Computed values

crystal  case  method  remark  result
clean Si(001)-(2×1) with one C atom in the nearest equivalent top-layer site not bonded to the reaction site  reaction GeH4(g) → GeH3* + H* (dissociative adsorption) at the two atoms of one dimer (bare Si and bare Si), A = 2.36 nm² per surface cell  HSE06-D3(BJ)//r²SCAN+rVV10  not checked against measurements  adsorption energy before reaction (negative if bound) -0.50 eV; reaction energy (from the separated reactants to the product) -2.48 eV
anatase-type TiO$_{2}$ doped with 2 Ti-site Sb and 2 O-site N per 8 formula units  stress-free Pm cell, most stable ordering found, in the frame of the ideal anatase cell with a ≤ b  PBEsol  not checked against measurements; functionals disagree on whether it's polar; includes local shifts around the defects  mean polar displacement of Ti along a 0.000 Å; mean polar displacement of Ti along b 0.004 Å; mean polar displacement of Ti along c 0.039 Å
amorphous Al2O3 with 7.2 OH per nm²  reaction O-H* + Hf(MeCp)2Me2 → O-Hf(MeCp)Me2* + MeCpH (Hf(MeCp)2Me2 = dimethylbis(methylcyclopentadienyl)hafnium), 2.22 nm² cell  HSE06-D3(BJ)//r²SCAN+rVV10  not checked against measurements; one patch of a glass that a learned potential made; the slab has a lower form  reaction energy (from the separated reactants to the adsorbed products) -1.12 eV; reaction energy (from the separated reactants to the separated products) -0.40 eV; desorption energy of the gaseous product 0.72 eV
CH$_{3}$C(C)CHCC adsorbed on Ru(0001) with an O precoverage of 11.8 nm⁻²  in-plane cell area 1.02 nm²  RPBE//rev-vdW-DF2  the same calculation in rev-vdW-DF2 missed its lab check on clean surfaces  formation energy (against CH4(g) and H2(g)) 9.93 eV; change in adsorption energy from the clean surface (positive if weaker) 2.40 eV
ZrO$_{2}$:(La,Nb) in the polar Pca2₁ phase, on 12.5% and 12.5% of cation sites respectively  σ = 0, one Zr$_{24}$La$_{4}$Nb$_{4}$O$_{64}$ SQS supercell, coherent polarization reversal with polar/spacer layer exchange  r²SCAN+rVV10  not checked against measurements; the polar phase is strongly distorted  energy of the reversed state relative to the start, with the dopants left in place -7.0 meV per formula unit; spontaneous polarization (half the charge switched along c) 37.8 μC/cm²
tetragonal (P42/nmc) ZrO2 with Ga on 6.25% of the cation sites and compensating vacancies on 1.56% of the O sites  clamped to the polar phase's (001) plane at -3% biaxial strain, in its own lowest orientation, one quasi-random Zr30Ga2O63 cell  r2SCAN  not checked against measurements  mean optical permittivity 4.98
gas-phase ion-pair formation e⁻ + ZrCl2(NMe2)2 → ZrCl(NMe2)2⁺ + Cl⁻ + e⁻  -  B2GP-PLYP-D3(BJ)//ωB97X-D3(BJ)  not checked against measurements  thermochemical threshold energy at 0 K 7.63 eV
single In atom on free-standing monolayer 1H-MoSe$_{2}$ with a V_MoSe3 vacancy complex (one Mo and three neighbouring Se, cut from the upper face)  -  rev-vdW-DF2 on r²SCAN+rVV10 geometries  the same calculation in r2SCAN+rVV10 missed its lab check  binding energy (at its deepest site, against the free atom, positive if bound) 2.46 eV; energy relative to the free atom (at the transition state for passing through) -1.99 eV; energy relative to an adatom on the pristine sheet (at its deepest site) -1.40 eV; energy relative to an adatom on the pristine sheet (at the transition state for passing through) -0.92 eV